Computed values

Tl2(C3H6)(B12H12) in P1
functional: r2SCAN+rVV10
highest zone-centre vibrational wavenumber excluding the longitudinal-optical (LO) shift: 3244 cm⁻¹
Raman shift of the strongest line from 700 to 1400 cm⁻¹: 761 cm⁻¹
Raman scattering efficiency of the strongest peak in the 700–1400 cm⁻¹ range: 244.2 10⁻⁹ per cm and steradian
total Raman scattering efficiency in the 700–1400 cm⁻¹ range (excluding LO modes): 488.8 10⁻⁹ per cm and steradian
fraction of the full spectrum's integrated Raman intensity due to the strongest line from 700 to 1400 cm⁻¹: 20 %

Nb2Pd3S8 in Pbam
functional: DFT (r2SCAN)
calculated Kane energy at the minimum direct band gap: 0.48 eV

PdBi2 in Fm-3m
functional: DFT-PBEsol
electron-phonon resistivity at 300 K along the direction of highest conductivity: 9.81 μΩ-cm
ρ_max/ρ_min over crystal directions: 1.00
resistivity due to phonon scattering at 77 K, calculated with Ziman's formula: 2.11 μΩ-cm
phonon-limited TCR at 300 K: 0.34 % per K
Drude transport lifetime τtr at T = 300 K: 14.6 fs
PBEsol plasma energy: 5.85 eV

CsBa2SnS4Cl in P2_1/c
functional: r2SCAN+rVV10
theoretical density: 4.15 g/cm3
decomposition energy (negative if stable): -18 meV/atom
cohesive energy (E_coh): 4.35 eV per atom
measured: CsBa2SnS4Cl (α, monoclinic): density = 4.182 g/cm³ (X-ray density)

trisodium thioantimonite in R3m
functional: DFT (r2SCAN)
minimum vertical gap Eg,dir of the model's initial r²SCAN bands: 1.30 eV

PdBr2 in Pnnm
functional: HSE06+D3
ΔEf: -0.41 eV per atom
measured: formation enthalpy = -104 kJ/mol (PdCl2 type)

K2GeBr2Cl2 in Pbam
functional: r2SCAN+rVV10
theoretical density: 2.96 g/cm3
decomposition energy (negative if stable): 70 meV/atom
cohesive energy (E_coh): 3.15 eV per atom

ordered AgCd0.5Zn0.5 in Fm-3m
functional: DFT (r2SCAN)
volume per atom: 17.2 Å³ per atom

pseudowollastonite-type BaGeO3 in C2/c
functional: r2SCAN+rVV10
ΔEf: -2.54 eV per atom

KTlSb2Te4 in R-3m
functional: hybrid DFT (HSE06)
calculated band gap: 0.75 eV

C14 Laves phase Na2Ba in P63/mmc
functional: r2SCAN, for the best-conducting or the mean polarisation
lowest plasmon energy for the most conductive or the average polarisation: 6.23 eV

SrMg in Pm-3m
functional: DFT-PBEsol
Allen–Dynes logarithmic average frequency: 10.6 meV
electron–phonon coupling constant times mean square phonon energy: 58 meV²

Li4CeGe2 in R-3m
functional: r2SCAN+rVV10
ΔEf: -0.51 eV per atom

CaAg5P in P4/nmm, compare: mixture
functional: DFT-PBEsol
PBEsol equilibrium volume: 17.99 Å³ per atom
energy of formation ΔEf (GGA-PBEsol): -0.302 eV per atom

Li2BaGeO4 in I-42m
functional: hybrid DFT (HSE06)
ΔEf: -2.25 eV per atom

Ba8Pt3As in P-3m1
functional: DFT-PBEsol
ΔEf: -0.63 eV per atom